With r2SCAN, we obtain for a C dangling bond (backed by three Si, a C adatom over a second-layer C) near the interface of SiO2 on the polar faces of 4H-SiC (0.5 Å into the amorphous SiO2 from interface 1, the Si face, (0001), of 4H-SiC against SiO2, total charge +1, reaction: among the atoms of C-H + H on an anion, a step that breaks C-H and C-H and forms C-C, Si-C and H-H) (remark: one path at one site in one model; a more direct path may be much lower; more than one step, with one saddle converged; only H's modes are counted, with one too many at the saddle; the same calculation in HSE06 missed its lab check) a zero-point energy contribution to the forward reaction barrier for hydrogen (¹H) of -0.208 eV, a zero-point energy of the transition state minus that of the reactant state, with deuterium of -0.147 eV, a change in reverse barrier height due to zero-point energy, H case of 0.020 eV, a ΔZPE‡_rev (D) of 0.014 eV, a ZPE correction to the reaction energy (H) of -0.228 eV and a ΔZPE of reaction for D of -0.161 eV.